RPBE//r2SCAN+rVV10 predicts that the reaction O-SiMe3* + Zr(NMe2)4 → O-Zr(NMe2)3* + SiMe3(NMe2) (inhibitor's displacement; following O-H* + SiMe3(NMe2) → O-SiMe3* + HNMe2; the grafted Si is bonded to one O of the surface) on α-cristobalite SiO2(101) with 4.9 single silanols per nm² (1.63 nm² cell) (remark: not checked against measurements; a barrierless path may exist; includes a rearrangement after desorption; the saddle may be that of another motion) has an overall reaction barrier, maximum energy rise from any state to a subsequent state, including product desorption of 3.45 eV.